Computed values

| Crystal | Symmetry | System | Functional | Remark | Result |
|---|---|---|---|---|---|
| HfZr₂TiO₈ | Cmm2 | +2.4% biaxial strain in the (001) plane | PBE0 | - | calculated energy band gap 4.86 eV |
| Ga₂BP₃ | P3m1 | - | PBEsol | - | elastic stiffness coefficient c13 48.34 GPa; elastic stiffness coefficient c33 239.9 GPa; elastic stiffness coefficient c44 59.77 GPa; ν_VRH 0.232; Vickers hardness (empirical model) 9.885 GPa; isotropic aggregate VP 6.917 km s⁻¹ |
| Cu₂AlGaO₄ | P312 | - | PBEsol | - | ΔE vs. P3̄m1 order -2.630 meV/atom |
| calcium subnitride | R3̄m | - | r2SCAN+rVV10 | without LO-TO splitting | ω_max(Γ) 423 1/cm |
| Li₂TaNbO₆ | R3 | - | PBE | - | unit-cell edge length a 5.184 Å; lattice constant c 13.95 Å; mass density 5.888 g/cm^3; mean NN distance 1.936 Å; shortest O–X distance (X in the first shell) 1.900 Å; first-shell O bond distance (max.) 2.302 Å |
| MoSeTe | Pm | - | PBE+D3(BJ) | - | heat of formation -0.38 eV per atom |
| Bi₂Sb₂P₃I₃ | Cm | +1% biaxial strain in the (001) plane | PBE+D3(BJ) | - | unit-cell edge length a 22.01 Å; unit-cell parameter b 3.928 Å; lattice constant c 7.129 Å; mass density 6.166 g/cm^3; mean NN distance 2.717 Å; shortest Bi–X distance (X in the first shell) 2.645 Å |
| CaAl₂ZrO₆ | R32 | at 4.5 GPa | WC | - | harmonic average of the effective mass of holes over crystal directions 0.963 m₀ |